{"formula": "ZrMo2O8", "sg": "P-3m1", "case": "+1% uniaxial strain along [1-100]", "xc": "DD-RSH-CAM", "calculated energy band gap [eV]": 6.18}
{"formula": "Pd3S", "sg": "Cmcm", "case": "+1% biaxial strain in the (010) plane", "xc": "DFT (r2SCAN)", "calculated energy band gap [eV]": 0.00}